[r2SCAN] Zn3Zr3C in #227: average linear thermal expansion coefficient at 300 K = 9.9 ppm/K, mean coefficient of linear thermal expansion from 300 to 1000 K = 10.8 ppm/K, coefficient of thermal expansion at 300 K in the full quasiharmonic approximation = 10.4 ppm/K, electronic contribution to the thermal expansion coefficient = 0.2 ppm/K, average Gruneisen parameter at 300 K = 1.65, thermal pressure coefficient γ_V at 300 K = 3.9 MPa/K